Bi2Se3 (C2/m) by GFN1-xTB (tight binding) → maximum phonon frequency at Γ (simulation cell) 208.2 1/cm
NbFePb2O6 (Fm-3m) by PET-OMat-S (machine-learned potential) (remark: not the ground state) → maximum phonon frequency at Γ (simulation cell) 857.5 1/cm